Calculated properties

| Formula | Symmetry | Case | Theory | Result |
|---|---|---|---|---|
| MgLi2H4 | Cmmm | temperature: 600, bands: hse06, carriers: holes, doping: 21 | AMSET (r2SCAN's bands fitted to HSE06's, with spin-orbit coupling) | hole POP scattering rate at 600 K (undoped crystal) 263.1 per ps; Seebeck coefficient calculated with AMSET at 600 K and a hole concentration of 10²¹ cm⁻³ 169 μV/K |
| PtGeTe | Pca2_1 | temperature: 600, bands: hse06, carriers: holes, doping: 19 | AMSET without the carriers' screening of phonons (r2SCAN's bands fitted to HSE06's, with spin-orbit coupling) | hole POP scattering rate at 600 K (undoped crystal) 20.8 per ps; S (AMSET, p = 10¹⁹ cm⁻³, T = 600 K) 322 μV/K |